First-principles data

GGA-PBE run on ordered Zr0.5Ti0.5N (space group P3m1, no. 156), neutral vacant zirconium site, 36 atoms/cell finished: electronic DOS in a window of about ±0.4 eV centered on the Fermi energy = 0.325 states/eV per atom
PET-OMAD-S (machine-learned potential) run on RuPd3 (space group Pm-3m) finished: polycrystalline shear modulus in the Voigt-Reuss-Hill approximation = 99.27 GPa, polycrystalline Young's modulus (Hill) = 259.4 GPa, frequency of the highest optical mode at Γ in the computed cell = 225.4 cm⁻¹, mixing energy relative to Pd and Ru in the Fm-3m structure = 191.8 meV/atom, Poisson's ratio (Hill) = 0.307, polycrystalline longitudinal sound velocity = 5.379 km/s
HSE06 run on Al2YN3 (space group Cmc2_1, no. 36) finished: computed E_gap = 3.48 eV
rev-vdW-DF2 run on GeBi2Te4 (space group R3m, no. 160), freestanding sheet, 2 ML (remark: doubtful) finished: work function = 4.45 eV
PBE0@PBE run on carbon (C) (space group Fd-3m, no. 227), substitutional silicon, 1-in-32 replacement finished: computed width of the largest electronic gap close to E_F = 5.517 eV, computed energy of the lowest unoccupied state relative to the highest occupied state = 5.517 eV [experiment: undoped C (diamond, Fd-3m): band gap 5.6 eV]
HSE06 run on GaTiCl6 (space group R3, no. 146), freestanding sheet, 1 ML finished: largest atomic spin magnetic moment = 0.808 μ_B
SevenNet-l3i5 (machine-learned potential) run on In2GaAs3 (space group P3m1), (11-20) surface, 4.2 Å film finished: specific surface energy = 0.37 J/m2
GGA-PBE run on NbSnS2 (space group P63/mmc), Al substituting for Sn, 1 in 8 finished: a-axis length = 3.337 Å, c-axis length = 17.42 Å, average distance from the dopant site to its 2 nearest neighbors = 2.701 Å, ΔV/V (per-atom volumes) = -1.282 %
PBE+D3(BJ) run on VOCl (space group Pmmn), sheet, 2 layers (remark: doubtful: differences from other cells or methods may come from unequal k-meshes, smearings or other settings) finished: distance between the outermost atomic planes = 13.06 Å, average spacing between neighboring layers = 7.864 Å
MS2 run on ordered MoS0.5Te1.5 (space group P3m1, no. 156), antimony substituting for tellurium (site 3 of 3), with 16.7% antimony (remark: doubtful) finished: net magnetic moment of the simulation cell (spin only) = 0.226 μ_B, largest atomic spin magnetic moment = 0.145 μ_B
WC run on Zn2Li2AsP (space group P-4m2, no. 115) finished: computed E_gap = 0.84 eV
r²SCAN run on ordered Ge0.5Si0.5O2 (space group P2_1, no. 4) finished: formation energy from the elements = -2.40 eV per atom